Simulation summary

crystal & system & theory & remark & relative total energy (Imm2 phase taken as zero) [meV per atom] \\
\hline
4H-SiC & initial space group P63mc & revTPSS & doubtful: it includes the strain energy of another functional's geometry & -375.6 \\